Simulation summary

[r2SCAN+rVV10] triclinic C6H10Ag2I2N2S2 (P-1): conduction-band effective mass = 3.90 m_e
[r2SCAN+U+rVV10] pyrochroite Mn(OH)2: conduction-band effective mass = 0.42 m_e
[r2SCAN+rVV10] rhombohedral Rb3La3HfS8 (R-3m): conduction-band effective mass = 0.72 m_e
[r2SCAN+rVV10] GaH2Br5 (P1): conduction-band effective mass = 0.87 m_e
[r²SCAN] SrGeSeO6 (P-31c): conduction-band effective mass = 0.63 m_e
[r²SCAN] monoclinic KAg5F6 (C2/m): conduction-band effective mass = 0.55 m_e
[r²SCAN] monoclinic K2Mg(SeO4)2·6H2O (P2_1/c): conduction-band effective mass = 0.65 m_e
[r2SCAN+rVV10] Ra3PbS4 (Pmmm): conduction-band effective mass = 0.32 m_e
[r2SCAN+rVV10] monoclinic PbSnAt4 (P2/m): conduction-band effective mass = 0.23 m_e
[r²SCAN] tetragonal Ra2Mn2OSe2F2 (I4/mmm): conduction-band effective mass = 0.83 m_e
[r²SCAN] monoclinic Pb(OH)2 (Cm): conduction-band effective mass = 0.49 m_e
[r2SCAN+rVV10] Rb2CdAsH (P21/m): conduction-band effective mass = 0.36 m_e